Relaxed structures from a DFT study of the asymmetric 12.7° tilt grain boundary about [110], (-6 6 7)/(-7 7 5) in CsCl-type NiAl

They can include metastable forms and reference structures, such as a clean host or a free molecule. Learned potentials proposed many of the starting structures, and made any amorphous part.

A form of the boundary (266 Al and 266 Ni atoms), relaxed in r2SCAN:
532
Lattice="4.05 0 -0.0011 2.025 22.3665 0.0103 0.0225 3.239 69.416" pbc="T T T"
Ni 0 0 0
Ni 2.025 3.497 0.157
Al 2.025 12.953 0.184
Ni 4.05 7.004 0.4
Al 4.05 16.473 0.517
Al 2.025 19.976 0.725
Ni 2.025 10.537 0.756
Al 2.025 1.105 0.876
Al 4.05 4.609 1.052
Ni 4.05 14.072 1.129
Al 2.025 8.125 1.337
Ni 2.025 17.587 1.431
Ni 4.05 21.082 1.608
Al 4.05 11.661 1.695
Ni 4.05 2.213 1.756
Ni 2.026 5.719 1.952
Al 2.025 15.189 2.07
Ni 4.05 9.249 2.272
Al 4.05 18.692 2.325
Al 2.026 22.185 2.483
Al 2.026 3.321 2.632
Ni 2.026 12.779 2.639
Al 4.051 6.838 2.868
Ni 4.051 16.305 3.006
Al 2.025 10.366 3.207
Ni 2.026 19.796 3.215
Ni 2.026 0.925 3.356
Ni 4.051 4.427 3.516
Al 4.05 13.905 3.596
Ni 2.026 7.956 3.796
Al 2.026 17.41 3.92
Ni 4.05 11.486 4.142
Al 4.051 20.9 4.096
Al 4.051 2.029 4.228
Al 2.026 5.547 4.413
Ni 2.026 15.025 4.561
Al 4.051 9.071 4.727
Ni 4.051 18.519 4.824
Ni 2.026 22.007 4.968
Ni 2.026 3.136 5.094
Al 2.026 12.615 5.091
Ni 4.051 6.656 5.319
Al 4.051 16.134 5.504
Ni 2.026 10.193 5.652
Al 2.026 19.62 5.713
Al 2.026 0.74 5.836
Al 4.051 4.255 5.973
Ni 4.051 13.733 6.067
Al 2.026 7.782 6.252
Ni 2.026 17.248 6.434
Al 4.051 11.319 6.588
Ni 4.051 20.723 6.597
Ni 4.051 1.854 6.696
Ni 2.026 5.365 6.852
Al 2.025 14.862 7.056
Ni 4.051 8.911 7.181
Al 4.051 18.343 7.337
Ni 2.026 12.434 7.523
Al 2.026 21.822 7.459
Al 2.026 2.961 7.552
Al 4.051 6.499 7.764
Ni 4.05 15.982 8.041
Al 2.026 10.026 8.096
Ni 2.026 19.443 8.232
Ni 2.026 0.564 8.316
Ni 4.052 4.073 8.407
Al 4.051 13.585 8.526
Ni 2.026 7.63 8.711
Ni 4.051 11.153 9.023
Al 2.026 17.075 8.968
Al 4.051 20.54 9.103
Al 4.051 1.666 9.161
Al 2.026 5.209 9.28
Al 4.051 8.737 9.635
Ni 2.026 14.716 9.6
Al 2.026 12.283 9.942
Ni 4.051 18.176 9.882
Ni 2.026 2.782 9.99
Ni 2.026 21.64 9.96
Ni 4.051 6.321 10.187
Ni 2.026 9.865 10.534
Al 4.051 15.81 10.596
Al 4.051 3.912 10.833
Al 2.026 19.264 10.771
Al 4.051 22.752 10.798
Ni 4.051 13.386 10.958
Al 2.026 7.466 11.166
Al 4.052 10.971 11.465
Ni 4.051 1.514 11.618
Ni 2.026 16.914 11.564
Ni 4.051 20.371 11.627
Ni 2.026 5.027 11.667
Ni 4.051 8.603 12.117
Al 2.026 14.553 12.131
Ni 2.027 12.077 12.294
Al 2.026 2.638 12.432
Al 4.051 17.987 12.476
Al 2.026 21.493 12.464
Al 4.051 6.208 12.579
Al 2.026 9.699 12.989
Ni 4.051 3.789 13.233
Ni 4.051 15.65 13.325
Ni 2.025 19.121 13.318
Ni 4.051 22.635 13.28
Al 4.051 13.236 13.372
Ni 2.026 7.365 13.687
Ni 4.052 10.799 13.925
Al 2.027 4.941 14.044
Al 4.051 1.412 14.076
Al 2.026 16.748 14.211
Al 4.05 20.245 14.165
Al 4.051 8.45 14.614
Al 2.027 11.934 14.654
Ni 2.027 14.377 14.747
Ni 2.026 2.583 14.863
Ni 4.052 6.055 14.905
Ni 2.026 21.416 14.959
Ni 4.051 17.84 15.114
Ni 2.027 9.638 15.429
Al 4.051 3.729 15.643
Ni 4.053 12.866 15.667
Al 4.051 22.611 15.751
Al 2.025 19.077 15.883
Al 4.051 15.349 16.106
Al 2.026 7.452 16.26
Ni 2.027 4.943 16.371
Al 4.051 10.543 16.416
Ni 4.051 1.435 16.532
Ni 4.051 20.289 16.681
Ni 2.026 16.739 16.848
Al 4.051 6.087 17.196
Al 2.026 12.273 17.178
Al 2.026 2.656 17.288
Al 2.026 21.527 17.453
Ni 4.051 8.433 17.717
Al 4.051 18 17.651
Ni 4.051 3.869 18.047
Ni 4.05 13.377 17.996
Ni 2.026 9.973 18.052
Ni 4.051 22.763 18.225
Al 2.025 14.678 18.291
Ni 2.026 19.274 18.419
Al 2.026 5.117 18.724
Ni 4.05 15.867 18.866
Al 4.051 1.645 18.976
Al 4.051 11.048 19.019
Al 4.051 20.524 19.187
Al 2.026 7.805 19.329
Ni 4.051 6.423 19.435
Ni 2.026 12.436 19.601
Al 2.025 17.1 19.554
Ni 2.026 2.897 19.712
Ni 2.026 21.794 19.946
Ni 4.051 18.314 20.209
Ni 4.051 8.887 20.283
Al 4.051 13.694 20.297
Al 4.051 4.217 20.411
Al 4.051 23.06 20.688
Al 2.026 10.22 20.756
Ni 2.026 14.948 20.864
Ni 2.027 5.617 21.013
Al 2.026 19.583 20.966
Ni 4.051 1.996 21.407
Ni 4.051 11.481 21.429
Al 4.051 16.197 21.451
Al 4.051 6.82 21.691
Ni 4.051 20.855 21.682
Ni 2.026 8.113 22.034
Al 2.026 3.33 22.094
Al 2.026 12.756 22.077
Ni 2.026 17.421 22.12
Al 2.026 22.143 22.417
Al 4.051 9.344 22.7
Ni 4.051 14.031 22.725
Ni 4.051 4.622 22.77
Al 4.051 18.688 22.784
Ni 2.026 1.094 23.114
Ni 2.026 10.589 23.291
Al 2.026 15.281 23.343
Al 2.026 5.902 23.399
Ni 2.026 19.95 23.47
Al 4.051 2.385 23.824
Al 4.051 11.853 23.918
Ni 4.051 7.177 24.044
Ni 4.051 16.535 23.975
Al 4.051 21.239 24.172
Ni 2.026 3.674 24.507
Al 2.026 8.438 24.538
Ni 2.026 13.114 24.546
Al 2.026 17.796 24.629
Ni 2.026 22.532 24.87
Al 4.051 4.961 25.165
Ni 4.051 9.683 25.167
Al 4.051 14.375 25.193
Ni 4.051 19.055 25.287
Al 2.026 1.452 25.569
Ni 2.026 6.258 25.801
Al 2.026 10.953 25.769
Ni 2.026 15.638 25.826
Al 2.026 20.335 25.964
Ni 4.051 2.744 26.256
Al 4.051 7.519 26.426
Ni 4.051 12.202 26.388
Al 4.051 16.897 26.467
Ni 4.051 21.614 26.643
Al 2.026 4.037 26.921
Ni 2.026 8.792 27.003
Al 2.026 13.469 27.026
Ni 2.026 18.159 27.115
Al 2.026 22.899 27.333
Ni 4.051 5.324 27.579
Al 4.051 10.046 27.626
Ni 4.051 14.73 27.662
Al 4.051 19.433 27.775
Ni 2.026 1.829 28.013
Al 2.026 6.599 28.217
Ni 2.026 11.301 28.24
Al 2.026 15.993 28.302
Ni 2.026 20.705 28.438
Al 4.051 3.109 28.692
Ni 4.051 7.872 28.85
Al 4.051 12.563 28.863
Ni 4.051 17.259 28.942
Al 4.051 21.99 29.114
Ni 2.026 4.396 29.352
Al 2.026 9.133 29.458
Ni 2.026 13.822 29.495
Al 2.026 18.529 29.592
Ni 2.026 23.274 29.79
Al 4.051 5.671 30.007
Ni 4.051 10.393 30.083
Al 4.052 15.088 30.13
Ni 4.052 19.8 30.246
Al 2.026 2.188 30.466
Ni 2.027 6.948 30.653
Al 2.027 11.656 30.704
Ni 2.027 16.354 30.769
Al 2.027 21.079 30.908
Ni 4.052 3.472 31.136
Al 4.052 8.217 31.284
Ni 4.052 12.917 31.328
Al 4.052 17.623 31.41
Ni 4.052 22.356 31.578
Al 2.027 4.748 31.795
Ni 2.027 9.485 31.912
Al 2.027 14.182 31.959
Ni 2.027 18.892 32.056
Al 2.027 23.638 32.249
Ni 4.052 6.028 32.448
Al 4.052 10.748 32.538
Ni 4.052 15.446 32.593
Al 4.052 20.168 32.712
Ni 2.027 2.553 32.922
Al 2.027 7.3 33.094
Ni 2.027 12.011 33.165
Al 2.027 16.714 33.229
Ni 2.027 21.441 33.369
Al 4.052 3.832 33.587
Ni 4.052 8.572 33.733
Al 4.052 13.273 33.79
Ni 4.052 17.982 33.868
Al 4.052 22.722 34.038
Ni 2.027 5.112 34.246
Al 2.027 9.837 34.364
Ni 2.027 14.537 34.417
Al 2.027 19.255 34.516
Ni 4.052 1.636 34.706
Al 4.052 6.384 34.899
Ni 4.052 11.102 34.997
Al 4.052 15.802 35.051
Ni 4.052 20.527 35.169
Al 2.027 2.917 35.377
Ni 2.027 7.657 35.546
Al 2.027 12.366 35.624
Ni 2.027 17.067 35.682
Al 2.027 21.807 35.828
Ni 4.052 4.198 36.046
Al 4.052 8.925 36.186
Ni 4.052 13.628 36.249
Al 4.052 18.339 36.321
Ni 4.052 23.086 36.493
Al 2.027 5.471 36.703
Ni 2.027 10.193 36.822
Al 2.027 14.891 36.877
Ni 2.027 19.611 36.966
Al 4.052 2.001 37.166
Ni 4.052 6.747 37.359
Al 4.052 11.457 37.455
Ni 4.053 16.154 37.503
Al 4.052 20.891 37.619
Ni 2.027 3.283 37.836
Al 2.027 8.016 38.005
Ni 2.028 12.722 38.087
Al 2.028 17.422 38.13
Ni 2.028 22.167 38.278
Al 4.052 4.56 38.506
Ni 4.053 9.285 38.646
Al 4.053 13.983 38.711
Ni 4.053 18.691 38.762
Al 4.053 23.451 38.948
Ni 2.027 5.839 39.168
Al 2.028 10.551 39.284
Ni 2.028 15.246 39.332
Al 2.028 19.968 39.407
Ni 4.053 2.365 39.625
Al 4.053 7.11 39.823
Ni 4.053 11.817 39.919
Al 4.053 16.506 39.957
Ni 4.053 21.243 40.063
Al 2.028 3.649 40.3
Ni 2.028 8.38 40.472
Al 2.028 13.076 40.551
Ni 2.028 17.767 40.565
Al 2.028 22.53 40.723
Ni 4.053 4.934 40.976
Al 4.053 9.646 41.113
Ni 4.053 14.338 41.175
Al 4.053 19.04 41.197
Ni 4.053 23.81 41.401
Al 2.028 6.206 41.64
Ni 2.028 10.909 41.752
Al 2.028 15.593 41.788
Ni 2.028 20.315 41.835
Al 4.053 2.74 42.081
Ni 4.053 7.48 42.299
Al 4.053 12.17 42.389
Ni 4.053 16.847 42.412
Al 4.053 21.602 42.494
Ni 2.028 4.025 42.771
Al 2.028 8.742 42.948
Ni 2.028 13.437 43.026
Al 2.028 18.12 42.989
Ni 2.028 22.895 43.158
Al 4.053 5.304 43.451
Ni 4.053 10.001 43.588
Al 4.053 14.686 43.646
Ni 4.053 19.381 43.614
Al 4.053 24.187 43.846
Ni 2.028 6.584 44.128
Al 2.028 11.264 44.221
Ni 2.028 15.956 44.247
Al 2.028 20.678 44.25
Ni 4.053 3.107 44.544
Al 4.053 7.843 44.785
Ni 4.053 12.525 44.869
Al 4.053 17.201 44.877
Ni 4.053 21.965 44.907
Al 2.028 4.4 45.243
Ni 2.028 9.104 45.439
Ni 2.028 18.462 45.371
Al 2.028 13.786 45.496
Al 2.028 23.254 45.59
Ni 4.053 5.689 45.944
Al 4.053 19.737 46.016
Al 4.053 10.358 46.072
Ni 4.053 15.05 46.123
Ni 2.028 2.178 46.29
Al 2.028 6.951 46.631
Ni 2.028 21.017 46.644
Ni 2.028 11.608 46.689
Al 2.028 16.295 46.714
Al 4.053 3.496 46.998
Ni 4.053 8.218 47.295
Al 4.053 12.883 47.338
Al 4.053 22.309 47.32
Ni 4.053 17.526 47.381
Ni 2.028 4.784 47.733
Al 2.028 18.819 47.724
Al 2.028 9.442 47.964
Ni 2.028 14.158 47.985
Ni 2.028 23.643 48.008
Al 4.053 6.056 48.449
Ni 4.053 20.022 48.401
Ni 4.053 10.691 48.551
Al 2.028 2.579 48.726
Al 4.053 15.419 48.659
Al 2.028 21.422 49.004
Al 2.028 11.945 49.117
Ni 2.029 16.753 49.131
Ni 2.028 7.325 49.205
Ni 4.053 3.845 49.469
Ni 4.053 22.742 49.702
Ni 4.053 13.203 49.813
Al 4.054 8.539 49.861
Ni 2.028 19.216 49.98
Al 4.053 17.834 50.085
Al 2.028 5.115 50.227
Al 2.028 14.591 50.395
Al 2.028 23.994 50.438
Ni 2.029 9.772 50.549
Al 4.053 20.523 50.691
Ni 4.053 6.365 50.995
Al 4.054 10.961 51.123
Ni 2.028 2.876 51.189
Ni 2.029 12.262 51.419
Ni 4.053 15.666 51.362
Ni 2.028 21.77 51.367
Ni 2.028 17.206 51.698
Al 2.028 7.639 51.763
Al 4.053 4.112 51.962
Al 4.053 22.983 52.127
Al 4.053 13.367 52.236
Al 2.028 19.552 52.219
Ni 4.053 8.9 52.566
Ni 2.028 5.35 52.733
Ni 2.028 24.204 52.882
Al 2.028 15.096 52.999
Ni 4.052 20.697 53.043
Al 4.053 18.187 53.155
Al 2.029 10.29 53.309
Al 4.054 6.562 53.532
Al 2.028 3.028 53.664
Ni 2.026 12.773 53.747
Al 2.028 21.91 53.772
Ni 4.053 16.001 53.986
Ni 2.028 7.799 54.3
Ni 4.053 4.223 54.456
Ni 2.027 19.584 54.509
Ni 4.053 23.056 54.552
Ni 4.053 11.262 54.667
Al 4.052 13.705 54.76
Al 2.028 17.189 54.801
Al 2.029 5.394 55.25
Al 4.054 8.891 55.203
Al 2.028 24.227 55.339
Al 4.053 20.698 55.37
Ni 2.028 14.84 55.489
Ni 4.053 18.274 55.727
Al 2.028 12.403 56.042
Ni 2.028 3.004 56.134
Ni 4.054 6.518 56.096
Ni 2.028 9.989 56.089
Ni 2.028 21.85 56.181
Al 4.053 15.94 56.425
Al 2.028 19.431 56.835
Al 2.029 7.652 56.938
Al 4.053 4.146 56.951
Al 4.053 23.001 56.983
Ni 4.052 13.562 57.121
Al 4.053 11.086 57.284
Ni 2.028 17.036 57.298
Ni 4.053 20.612 57.747
Ni 2.028 5.268 57.787
Ni 2.028 24.125 57.796
Ni 4.053 8.725 57.851
Al 2.027 14.668 57.95
Al 4.053 18.173 58.249
Ni 2.028 12.253 58.456
Al 2.028 2.887 58.616
Al 4.053 6.375 58.644
Al 2.028 21.727 58.581
Al 2.028 9.829 58.818
Ni 4.053 15.775 58.881
Ni 2.028 19.318 59.228
Ni 4.053 22.857 59.424
Ni 4.053 3.999 59.454
Ni 2.028 7.463 59.532
Al 4.053 13.356 59.473
Ni 4.053 10.923 59.814
Al 2.028 16.902 59.779
Al 4.053 20.43 60.134
Al 2.028 5.099 60.312
Al 2.028 23.973 60.254
Al 4.054 8.564 60.446
Ni 2.028 14.486 60.392
Ni 4.053 18.009 60.703
Al 2.028 12.054 60.888
Ni 2.027 21.566 61.007
Ni 4.053 25.075 61.098
Ni 4.054 6.196 61.182
Al 4.053 15.613 61.318
Ni 2.029 9.657 61.374
Al 2.028 19.14 61.65
Ni 4.053 13.205 61.891
Al 4.053 22.678 61.863
Al 4.053 3.817 61.956
Al 2.029 7.296 62.077
Ni 2.028 16.728 62.233
Al 4.054 10.777 62.358
Ni 4.053 20.274 62.562
Ni 2.028 23.785 62.719
Ni 2.028 4.916 62.817
Al 2.028 14.32 62.826
Ni 4.054 8.391 62.98
Al 4.053 17.857 63.163
Ni 2.029 11.906 63.347
Al 2.028 21.384 63.442
Al 4.053 24.899 63.578
Al 4.053 6.019 63.702
Ni 4.053 15.446 63.763
Al 2.029 9.505 63.911
Ni 2.028 18.983 64.096
Al 4.054 13.024 64.324
Ni 4.053 22.503 64.32
Ni 4.053 3.632 64.447
Ni 2.028 7.12 64.591
Al 2.028 16.568 64.687
Ni 4.054 10.614 64.853
Al 4.053 20.092 65.002
Al 2.028 23.61 65.186
Al 2.028 4.739 65.318
Ni 2.029 14.153 65.272
Al 4.053 8.229 65.495
Ni 4.053 17.683 65.619
Al 2.029 11.734 65.819
Ni 2.028 21.212 65.898
Ni 4.053 24.714 66.058
Ni 4.053 5.843 66.2
Al 4.054 15.273 66.208
Ni 2.029 9.334 66.409
Al 2.028 18.801 66.546
Ni 4.054 12.86 66.775
Al 4.053 22.318 66.782
Al 4.054 3.454 66.932
Al 2.029 6.948 67.09
Ni 2.029 16.39 67.143
Al 4.054 10.45 67.344
Ni 4.054 19.92 67.463
Al 2.029 13.978 67.719
Ni 2.029 23.426 67.658
Ni 2.029 4.557 67.807
Ni 4.054 8.052 67.984
Al 4.054 17.514 68.077
Ni 2.029 11.567 68.285
Al 2.029 21.03 68.362
Al 4.054 24.534 68.539
Al 4.054 5.663 68.69
Ni 4.054 15.102 68.658
Al 2.029 9.166 68.898
Ni 2.029 18.635 69.014
Al 4.054 12.686 69.231
Ni 4.054 22.142 69.258
